tetragonal SrPbTe₂ (strontium lead telluride) (space group No. 123) / hybrid DFT (HSE06) / computed direct gap Eg,dir: 1.521 eV
orthorhombic intermetallic Sr₆ZnAl (space group No. 65) / vdW-DF-cx (remark: doubtful: it includes the strain energy of another functional's geometry) / ΔE vs. I4/mmm order: 4.487 meV per atom
rhombohedral intermetallic Pd₂NiSn₄ (space group No. 166) / DFT-PBEsol / density of states N(E) averaged over approximately EF ± 0.2 eV: 0.371 states/eV per atom
cubic intermetallic Ag₄CuIn (space group No. 216) / DFT-PBEsol / volume per atom: 18.2 Å³ per atom
tetragonal intermetallic CoNi₂Al₃ (space group No. 123), fixed CoNi₂Ga₃ cell / DFT-PBEsol (remark: doubtful: two programs disagree under PBEsol) / bulk elastic modulus: 169 GPa
monoclinic MnHgF₂ (manganese mercury fluoride) (space group No. 12), (001) biaxial strain, ε = +1% / DFT (r2SCAN) / max. atomic spin moment ms: 4.613 μB
Mg2ZrTiO6 (space group R3), +1% biaxial strain in the (11-20) plane / DFT (r2SCAN) / volume per atom: 10.9 Å³ per atom
orthorhombic intermetallic Ca₂Ni₂Cu (space group No. 71) / DFT-PBEsol (remark: without LO-TO splitting) / highest-frequency Γ mode without LO–TO splitting: 235 cm^-1